palladium ditelluride (0001) (P-3m1)/lanthanum fluorosulfide (001) (P4/nmm) interface by r²SCAN+rVV10 (remark: this method failed a lab check: work of separation) => ideal work of separation 0.326 J/m²